Q: What does HSE06-D3(BJ)//r²SCAN+rVV10 give for the reaction O-H* + MoO2Cl2 → O-MoO2Cl* + HCl at a full inhibitor layer of acetic acid (bound by AcOH + OH* → C2H3O2* + H2O; 0.7 per nm²) on methylated a-SiO2 slab modeling SiOCH, bearing 2.8 Si-CH3 groups and 1.4 OH groups per nm² (lateral cell area: 1.45 nm²) (remark: not checked against measurements; one patch of a glass that a learned potential made; the slab may have a lower form)?
A: The transition-state energy relative to the separated reactants is 0.54 eV, the activation barrier from the adsorbed state is 1.19 eV, the energy change of reaction from isolated reactants to adsorbed products is -0.10 eV and the reaction energy from the separated reactants to the separated products is 0.20 eV.

Q: What does r²SCAN+rVV10 give for the reaction Hf(NMe2)4 → C8H23HfN4* + H* (by C-H scission; Hf(NMe2)4 = tetrakis(dimethylamido)hafnium) at a full inhibitor layer of hexafluoroacetylacetone (enol) (bound by Hhfac → C5HO2F6* + ½ H2; 2.5 per nm²), less one molecule per cell, on bare Ru(0001) (1.57 nm² cell) (remark: not checked against measurements)?
A: The transition-state energy relative to the separated reactants is -1.54 eV, the activation barrier from the adsorbed state is 0.18 eV, the increase in TS energy caused by the inhibitor, relative to the uninhibited surface, each at its best site is 2.03 eV and the energy change of reaction from isolated reactants to adsorbed products is -1.95 eV.